Simulation summary

| Crystal | Space group | System | Theory | Remark | Result |
|---|---|---|---|---|---|
| zinc blende GeSi | F-43m | Co-on-Si substitution | DD-RSH-CAM | may be too deep; unreliable, as a larger cell changes the relaxation energy greatly; this method missed its lab check on levels | Franck–Condon shift for electron capture at charge 0 0.11 eV |
| bixbyite indium sesquioxide | - | Ru-on-In substitution, at the In site with 6 O neighbors (average distance 2.18 Å), spin moment 2 μB in the +1 charge state and 1 μB in the 0 charge state | DFT-r2SCAN | one charge would lose its carrier to a band; such values missed their lab check | reorganization energy in charge state +1, from the optimized geometry of charge state 0 0.60 eV; Huang–Rhys factor in charge state +1, starting from the geometry of charge state 0 11; ħΩ (charge +1, +1/0 configuration coordinate) 46 meV; ħΩ (charge 0, +1/0 configuration coordinate) 43 meV |
| zinc(II) oxide (ZnO) | - | vacancy–N complex (V_Zn–N_O), spin magnetic moments of 0 and 1 μB in charge states +3 and +2, respectively, metastable in charge state +2 | HISS | it has rearranged away from the named sites; the same atoms are lower as another defect; one charge is never the lowest (negative U); such values missed their lab check | reorganization energy in charge state +3, from the optimized geometry of charge state +2 1.56 eV; Huang–Rhys factor in charge state +3, starting from the geometry of charge state +2 53; ħΩ (charge +3, +3/+2 configuration coordinate) 27 meV; ħΩ (charge +2, +3/+2 configuration coordinate) 32 meV |
| aluminium nitride (AlN) | - | Os-on-Al substitution, total spin moment of 2 μB in the +3 charge state and 1 μB in the +2 charge state | DD-r²SCAN | such values missed their lab check | reorganization energy in charge state +3, from the optimized geometry of charge state +2 0.73 eV; Huang–Rhys factor in charge state +3, starting from the geometry of charge state +2 16; ħΩ (charge +3, +3/+2 configuration coordinate) 36 meV; reorganization energy in charge state +2, from the optimized geometry of charge state +3 0.73 eV; Huang–Rhys factor in charge state +2, starting from the geometry of charge state +3 16; ħΩ (charge +2, +3/+2 configuration coordinate) 37 meV |
| diamond (carbon) | - | substitutional Cl atom, total spin moment of 2 μB in the +1 charge state and 3 μB in the 0 charge state | HISS | the spin is unsure; such values missed their lab check | reorganization energy in charge state +1, from the optimized geometry of charge state 0 0.81 eV; Huang–Rhys factor in charge state +1, starting from the geometry of charge state 0 13; ħΩ (charge +1, +1/0 configuration coordinate) 64 meV; reorganization energy in charge state 0, from the optimized geometry of charge state +1 0.89 eV; Huang–Rhys factor in charge state 0, starting from the geometry of charge state +1 13; ħΩ (charge 0, +1/0 configuration coordinate) 67 meV |
| monoclinic hafnium dioxide | - | Nb–In complex (Nb_Hf–In_Hf), total spin moment of 0 μB in the 0 charge state and 1 μB in the -1 charge state | DFT-r2SCAN | such values missed their lab check | reorganization energy in charge state 0, from the optimized geometry of charge state -1 0.84 eV; Huang–Rhys factor in charge state 0, starting from the geometry of charge state -1 14; ħΩ (charge 0, 0/-1 configuration coordinate) 53 meV; reorganization energy in charge state -1, from the optimized geometry of charge state 0 0.83 eV; Huang–Rhys factor in charge state -1, starting from the geometry of charge state 0 14; ħΩ (charge -1, 0/-1 configuration coordinate) 52 meV |
| hafnium zirconate (HfZrO4) | Pc | H–F complex (H_i–F_O), 1Hf+2Zr-coordinated O site (mean 2.11 Å), net spin polarization 0 μB in the +2 charge state and 1 μB in the +1 charge state | DFT-r2SCAN | one charge is never the lowest (negative U); the pair isn't bound at some charges; from an extrapolated curve; such values missed their lab check | reorganization energy in charge state +1, from the optimized geometry of charge state +2 0.43 eV; Huang–Rhys factor in charge state +1, starting from the geometry of charge state +2 8.9 |
| antiferrodistortive strontium titanium oxide | - | W-on-Ti substitution, total spin moment of 0 μB in the +2 charge state and 1 μB in the +1 charge state | DD-r²SCAN | depends on the cell's size; may include a distortion of the host itself; from an extrapolated curve; such values missed their lab check | reorganization energy in charge state +1, from the optimized geometry of charge state +2 0.57 eV; Huang–Rhys factor in charge state +1, starting from the geometry of charge state +2 13 |
| CuAu-I ordered InGaAs2 | - | Cr-on-Ga substitution, total spin moment of 3 μB in the 0 charge state and 4 μB in the -1 charge state | DD-r²SCAN | such values missed their lab check | reorganization energy in charge state 0, from the optimized geometry of charge state -1 0.15 eV; Huang–Rhys factor in charge state 0, starting from the geometry of charge state -1 12; ħΩ (charge 0, 0/-1 configuration coordinate) 11 meV; reorganization energy in charge state -1, from the optimized geometry of charge state 0 0.14 eV; Huang–Rhys factor in charge state -1, starting from the geometry of charge state 0 11; ħΩ (charge -1, 0/-1 configuration coordinate) 11 meV |
| beta-trisilicon tetranitride | P63/m | vacancy–C complex (V_N–C_Si), at the N site with 3 Si neighbors (average distance 1.73 Å), spin moment 0 μB in the +3 charge state and 1 μB in the +2 charge state | DFT-HSE06 | one charge is never the lowest (negative U); such values missed their lab check | reorganization energy in charge state +3, from the optimized geometry of charge state +2 1.97 eV; Huang–Rhys factor in charge state +3, starting from the geometry of charge state +2 65; ħΩ (charge +3, +3/+2 configuration coordinate) 28 meV; reorganization energy in charge state +2, from the optimized geometry of charge state +3 1.92 eV; Huang–Rhys factor in charge state +2, starting from the geometry of charge state +3 48; ħΩ (charge +2, +3/+2 configuration coordinate) 37 meV |
| sapphire (aluminium oxide) | - | Ge-on-Al substitution, total spin moment of 1 μB in the 0 charge state and 0 μB in the -1 charge state | DFT-r2SCAN | one charge is never the lowest (negative U); such values missed their lab check | reorganization energy in charge state 0, from the optimized geometry of charge state -1 1.59 eV; Huang–Rhys factor in charge state 0, starting from the geometry of charge state -1 28; ħΩ (charge 0, 0/-1 configuration coordinate) 50 meV; reorganization energy in charge state -1, from the optimized geometry of charge state 0 1.71 eV; Huang–Rhys factor in charge state -1, starting from the geometry of charge state 0 30; ħΩ (charge -1, 0/-1 configuration coordinate) 50 meV |
| aluminium arsenide (AlAs) | - | Al-on-As antisite defect, total spin moment of 1 μB in the -1 charge state and 0 μB in the -2 charge state | DFT-HSE06 | such values missed their lab check | reorganization energy in charge state -1, from the optimized geometry of charge state -2 0.27 eV; Huang–Rhys factor in charge state -1, starting from the geometry of charge state -2 14; ħΩ (charge -1, -1/-2 configuration coordinate) 18 meV; reorganization energy in charge state -2, from the optimized geometry of charge state -1 0.28 eV; Huang–Rhys factor in charge state -2, starting from the geometry of charge state -1 15; ħΩ (charge -2, -1/-2 configuration coordinate) 17 meV |
| 4H-carborundum | - | H–Si complex (H_i–Si_C), C_h site, net magnetic moment 0 μB at q = +1 and 1 μB at q = 0, not the lowest-energy form but a metastable one at q = +1 | DD-r²SCAN | one charge is never the lowest (negative U); from an extrapolated curve; such values missed their lab check | reorganization energy in charge state 0, from the optimized geometry of charge state +1 1.55 eV |
| elemental silicon (Si) | - | Pt–As complex (Pt_Si–As_Si), total spin moment of 1 μB in the 0 charge state and 2 μB in the -1 charge state | HISS | the spin is unsure; such values missed their lab check | reorganization energy in charge state 0, from the optimized geometry of charge state -1 0.14 eV; Huang–Rhys factor in charge state 0, starting from the geometry of charge state -1 6.4; ħΩ (charge 0, 0/-1 configuration coordinate) 22 meV; reorganization energy in charge state -1, from the optimized geometry of charge state 0 0.13 eV; Huang–Rhys factor in charge state -1, starting from the geometry of charge state 0 6.2; ħΩ (charge -1, 0/-1 configuration coordinate) 22 meV |
| β-Ga2O3 | C2/m | Cd on Ga's site, on the Ga site with 6 O neighbours at a mean 2.00 Å, net spin 2 μB at charge +1 and 1 μB at charge 0 | DFT-r2SCAN | from an extrapolated curve; such values missed their lab check | reorganization energy in charge state +1, from the optimized geometry of charge state 0 0.46 eV; Huang–Rhys factor in charge state +1, starting from the geometry of charge state 0 8.8 |
| anatase (titania) | - | Y-on-Ti substitution, total spin moment of 2 μB in the +1 charge state and 1 μB in the 0 charge state | DFT-HSE06 | the same atoms are lower as another defect; from an extrapolated curve; such values missed their lab check | reorganization energy in charge state +1, from the optimized geometry of charge state 0 1.31 eV; Huang–Rhys factor in charge state +1, starting from the geometry of charge state 0 33 |
| monoclinic indium gallium zinc oxide (InGaZnO4) | P2/m | O–O complex (O_i–O_i), no cation disorder, net spin moment 0 μB in charge state 0 and 1 μB in charge state -1, charge state 0 being a metastable configuration | HISS | a lower electronic state was found; it has rearranged away from the named sites; one charge is never the lowest (negative U); the pair isn't bound at some charges; such values missed their lab check | reorganization energy in charge state 0, from the optimized geometry of charge state -1 3.44 eV |
| 2H-tungsten(IV) selenide | - | Re-on-W substitution, total spin moment of 0 μB in the +1 charge state and 1 μB in the 0 charge state | DD-r²SCAN | from an extrapolated curve; such values missed their lab check | reorganization energy in charge state 0, from the optimized geometry of charge state +1 0.18 eV; Huang–Rhys factor in charge state 0, starting from the geometry of charge state +1 13 |
| wurtzite beryllia | - | B-on-Be substitution, total spin moment of 0 μB in the +1 charge state and 1 μB in the 0 charge state | DFT-r2SCAN | one charge is never the lowest (negative U); from an extrapolated curve; such values missed their lab check | reorganization energy in charge state 0, from the optimized geometry of charge state +1 3.41 eV |
| rhombohedral perovskite lanthanum aluminum oxide | - | N-on-O substitution, spin magnetic moments of 1 and 2 μB in charge states +2 and +1, respectively, metastable in charge state +1 | DD-r²SCAN | one charge is never the lowest (negative U); such values missed their lab check | reorganization energy in charge state +2, from the optimized geometry of charge state +1 1.57 eV; Huang–Rhys factor in charge state +2, starting from the geometry of charge state +1 60; ħΩ (charge +2, +2/+1 configuration coordinate) 22 meV; ħΩ (charge +1, +2/+1 configuration coordinate) 22 meV; emission FWHM at 0 K for hole capture in charge state +1 0.52 eV |
| baddeleyite (zirconium oxide) | - | Cl-on-O substitution, 3-fold Zr-coordinated O site, mean distance 2.09 Å, total magnetic moment 0 μB for q = +3 and 1 μB for q = +2, metastable configuration for q = +2 | DFT-HSE06 | it has rearranged away from the named sites; the same atoms are lower as another defect; one charge is never the lowest (negative U); from an extrapolated curve; such values missed their lab check | reorganization energy in charge state +3, from the optimized geometry of charge state +2 2.67 eV |
| wurtzite GaN | P63mc | Be on Ga's site next to Zn on Ga's site, net spin 0 μB at charge 0 and 1 μB at charge -1 | DD-r²SCAN | one charge is never the lowest (negative U); from an extrapolated curve; such values missed their lab check | reorganization energy in charge state 0, from the optimized geometry of charge state -1 0.71 eV |
| rutile germanium oxide | P42/mnm | Os-on-Ge substitution, total spin moment of 2 μB in the 0 charge state and 1 μB in the -1 charge state | DD-r²SCAN | such values missed their lab check | reorganization energy in charge state 0, from the optimized geometry of charge state -1 0.78 eV; Huang–Rhys factor in charge state 0, starting from the geometry of charge state -1 9.5; ħΩ (charge 0, 0/-1 configuration coordinate) 77 meV; reorganization energy in charge state -1, from the optimized geometry of charge state 0 0.76 eV; Huang–Rhys factor in charge state -1, starting from the geometry of charge state 0 9.4; ħΩ (charge -1, 0/-1 configuration coordinate) 76 meV |
| zinc-blende GaP | F-43m | Pt on Ga's site, net spin 1 μB at charge -2 and 0 μB at charge -3 | DFT-HSE06 | such values missed their lab check | reorganization energy in charge state -2, from the optimized geometry of charge state -3 0.19 eV; Huang–Rhys factor in charge state -2, starting from the geometry of charge state -3 11; ħΩ (charge -2, -2/-3 configuration coordinate) 15 meV; reorganization energy in charge state -3, from the optimized geometry of charge state -2 0.17 eV; Huang–Rhys factor in charge state -3, starting from the geometry of charge state -2 11; ħΩ (charge -3, -2/-3 configuration coordinate) 14 meV |